First-principles data

CuMg3Hg12S16 (I-43m); r2SCAN+rVV10; modulus of rigidity (G): 12 GPa; elastic modulus: 35 GPa
TaWMo (Fmm2, No. 42); r2SCAN meta-GGA; modulus of rigidity (G): 106 GPa; elastic modulus: 280 GPa
YCu5Si3 (Cmcm, No. 63); r2SCAN meta-GGA; modulus of rigidity (G): 45 GPa; elastic modulus: 120 GPa
Zn7Ni8CrO16 (C2/m, No. 12); r2SCAN+U; modulus of rigidity (G): 84 GPa; elastic modulus: 220 GPa